Computed values

NiAs-type ScTe (P63/mmc), (11-20) surface, 14.1 Å film
functional: DFT (r2SCAN)
mean NN distance: 2.895 Å
slab thickness between the outermost nuclei: 12.88 Å
closest atom–atom distance: 2.813 Å